formula & case & functional & remark & result \\
\hline
single H atom trapped in an O vacancy in amorphous InGaZnO$_4$, cooled at 270 K/ps & 0 charge state, H coordinated to two Zn (1.63, 2.13 Å) and one In (2.16 Å), nearest O 2.63 Å from H & r2SCAN & a learned potential made the glass & Bader charge of H -0.44 e \\
shorted Hf$_{0.5}$Zr$_{0.5}$O$_2$-based FeCAP (Pca21 phase, (111) orientation) with VN(111) electrodes terminated by nitrogen & 6 cation planes thick, ordered alloy, rock-salt VN strained to fit the film, abrupt single-domain model, polarization counted from cubic fluorite, at the interface that the polarization points away from & r2SCAN+rVV10 & not checked against measurements; the electrode is strained by up to 6.9%; an electrode reconstructed & areal density of contacts from the film's O to the electrode's V 4.4 per nm²; shortest length of contacts from the film's O to the electrode's V 1.93 Å; mean length of contacts from the film's O to the electrode's V 1.96 Å; areal density of contacts from the film's Hf to the electrode's V 4.4 per nm²; shortest length of contacts from the film's Hf to the electrode's V 2.98 Å; mean length of contacts from the film's Hf to the electrode's V 3.34 Å \\